We ran r2SCAN on SrLaPdPt (space group Amm2) and found that its DOS(E_F) (with SOC) is 0.57 per eV per atom.
When Au2MgF8 (space group No. 82) is calculated with r2SCAN, the splitting of the top two valence bands is 0.00 eV.
We ran r2SCAN+rVV10 on UBa2Cs2S6 (space group No. 12) and found that its computed band-gap energy is 1.27 eV.
When ZnRh5Sc6 (space group No. 71) is calculated with r2SCAN, the shortest Sc–Rh distance is 2.77 Å and the shortest Sc–Zn distance is 2.81 Å.
When Hf3Ru4Ge (space group Pmmm) is calculated with HSE06, the computed band-gap energy is 0.00 eV.
When AuPd4Fe3 (space group No. 51) is calculated with r2SCAN, the DOS(E_F) (with SOC) is 0.55 per eV per atom.
We ran r2SCAN on LiMg2AlS4 (space group Pmn21) and found that its m_e* (DOS) is 0.31 m0, its N_c at room temperature is 4.3e+18 cm⁻³, its gap to the next-higher conduction band is 0.61 eV, its hole eff. mass is 2.1 m0, its hole density-of-states effective mass is 2.9 m0 and its effective density of states in the valence band at room temperature is 1.2e+20 cm⁻³.
When ScBaLiCl6 (space group No. 163) is calculated with r2SCAN+rVV10, the splitting of the top two valence bands is 0.00 eV.
When BaO2F (space group No. 8) is calculated with r2SCAN, the m_h* (17° from c) is 1.8 m0, the hole eff. mass (17° from bc-plane normal) is 12 m0 and the m_h* (∥ b) is 15 m0.
We ran r2SCAN on Cu2MgCa2 (space group No. 71) and found that its Mg NQCC (absolute value) is 7.92 MHz, its frequency of the uppermost Mg NQR line is 2.32 MHz, its V_zz(Cu) is -2.85 ×10²¹ V/m², its copper electric field gradient (EFG) asymmetry parameter is 0.91, its Cu NQCC (absolute value) is 15.1 MHz and its frequency of the uppermost Cu NQR line is 8.54 MHz.
We ran r2SCAN on RuMoV2 (space group No. 225) and found that its plasma frequency ω_p is 3.91 eV, its rms band velocity at the Fermi level is 4.64 ×10⁵ m/s and its λ × ρ_0 is 16.8 ×10⁻¹⁶ Ω m².
We ran r2SCAN on CsH2PO2 (space group Pnma) and found that its ∂E_g/∂p is 112 meV/GPa, its computed band gap volume deformation potential is -1.18 eV, its computed hydrostatic deformation potential of the lowest direct gap (dE/d ln V) is -1.45 eV and its inverse volume compressibility is 10.6 GPa.